| crystal | case | theory | minimum S-Pd distance between adsorbate S and surface Pd [angstrom] | largest S-C bond length change upon adsorption [angstrom] | largest S-H bond length change upon adsorption [angstrom] |
|---|---|---|---|---|---|
| EtSH/Pd(111) (clean surface) | 0.95 intact molecules per nm² | r2SCAN+rVV10 | 2.27 | 0.017 | 0.013 |